Calculated properties

PET-OMat-S+D3(BJ) (machine-learned potential) gives the (11-20) face of CuPt-ordered Ga$_{2}$PAs [R3m] (thickness t = 8.0 Å) a specific surface energy of 0.88 J m-2.
PBEsol+SOC predicts that a (0001) film of Zn (about 7 Å thick, with Ga for the outermost Zn) has a computed band gap of 0.00 eV.
PBEsol predicts that the (001) face of Fe$_{4}$Co [I4/mmm] (thickness t = 7.0 Å) has a computed band gap of 0.00 eV.
GFN1-xTB (tight binding) predicts that BAs [P-6m2] has a computed largest gap near E$_{F}$ of 0.438 eV and a computed gap between the highest occupied and lowest unoccupied levels of 0.438 eV. In experiments on BAs (F-43m), the band gap is 1.8 eV (approximate value).
PBE gives the (001) face of rock-salt NaBr [Fm-3m] (thickness t = 9.1 Å) a mean nearest-neighbor separation of 2.976 angstrom, a separation of the film's two opposite outermost atomic planes of 6.138 angstrom and a min. internuclear distance of 2.939 angstrom.
MACE-MPA-0+D3(BJ) (machine-learned potential) predicts that the neutral point defect $\mathrm{Va_{O}}$ (site 3 of 3) in theta-Al$_{2}$O$_{3}$ (30-atom host supercell, O-rich regime) has a defect formation energy of 8.10 eV.
PBE+D3(BJ) gives a sheet of Sc$_{2}$BiSbSe$_{4}$Te$_{2}$ [Cm] (1-layer slab) an enthalpy of formation of -0.85 eV atom⁻¹.
r2SCAN predicts that Ga2AsSb [P3m1] has an atomic volume of 25.8 A^3/atom.
PBE predicts that the neutral point defect $\mathrm{Va_{O}}$ (next to 3 Mn) in In$_{2}$MnFeO$_{6}$ [P-6m2] (30-atom supercell, referenced to the pure elements) has a defect formation energy of 3.42 eV.
PBEsol gives Ga substituting for Ge in Li4Ag2ZnGe [R3m] (1 in 4) an a-axis lattice constant of 4.370 angstrom, a c-axis lattice parameter of 21.47 angstrom, an avg. dopant–NN distance (8 neighbors) of 2.680 angstrom and a change in average atomic volume of 0.075 %.
PBE+D3(BJ) predicts that a sheet of In$_{2}$TeSe (remark: doubtful) has a conduction band minimum below the vacuum level of 4.09 eV.
PBE gives In$_{2}$GaAlP$_{4}$ [P3m1] a computed direct gap E$_{g}$,dir of 0.679 eV.
optB88-vdW predicts that the point defect $\mathrm{Cl_{Se}}$ (next to 1 Mo and 2 Ta) in a sheet of TaMoSe$_{4}$ (substituted fraction x = 1/24) (remark: doubtful: it includes the strain energy of another functional's geometry) has a substitution energy of -1.19 eV.
LDA gives the (11-20) face of TiCrC$_{2}$ [R-3m] (thickness t = 8.8 Å) (remark: doubtful) an electron work function of 4.72 eV.
LDA gives KYF$_{4}$ [R-3m] (remark: doubtful) a hole effective mass m$_{h}$* harmonically averaged over directions of 2.136 m0.
PBE gives the (010) surface of NbWSi4 [Cmmm] (8.0 Å film) a mean density of states in a window of roughly ±0.2 eV centred on E$_{F}$ of 0.430 states/eV per atom.
r2SCAN predicts that chalcopyrite LiInTe$_{2}$ [I-42d] has a computed largest gap near E$_{F}$ of 1.911 eV and a computed gap between the highest occupied and lowest unoccupied levels of 1.911 eV. Experiment gives it a band gap of 1.46 eV (chalcopyrite).
SevenNet-l3i5 (machine-learned potential) predicts that the neutral point defect $\mathrm{As_{In}}$ (site 2 of 3) in In$_{6}$AlAs$_{7}$ [I-4m2] (28-atom supercell, referenced to the pure elements) has a defect formation energy of 1.20 eV.
r2SCAN gives the (100) face of Hf$_{4}$PtCd [C2/m] (thickness t = 17.3 Å) (remark: doubtful: it includes the strain energy of another functional's geometry) a specific surface energy of 2.70 J m-2.
PBE gives the (010) face of Si$_{2}$CGe [Cm] (thickness t = 8.6 Å) a mean density of states in a window of roughly ±0.2 eV centred on E$_{F}$ of 0.147 states/eV per atom.
HSE06@PBE predicts that the (10-10) surface of wurtzite MgTe [P63mc] (16.0 Å film) has an ionization potential (IP) of 6.31 eV.
PBEsol predicts that the (001) face of TaFeP [Pnma] (thickness t = 13.7 Å) (remark: doubtful) has a mean density of states in a window of roughly ±0.2 eV centred on E$_{F}$ of 0.717 states/eV per atom.
PBEsol predicts that a neutral In vacancy (site 1 of 5) in In5PAs4 [Cm] (30-atom cell) (remark: doubtful: the moment doesn't fit the electron count, so bands are partly filled on this k-mesh) has a net spin magnetic moment per cell of 0.770 μB and a highest spin magnetic moment among all atomic sites of 0.067 μB.
mBJ predicts that the point defect $\mathrm{N_{O}}$ (site 3 of 3) in CdMg$_{4}$O$_{5}$ [I-4m2] (x_N = 10%) has a net spin magnetic moment per cell of 1 μB and a highest spin magnetic moment among all atomic sites of 0.556 μB.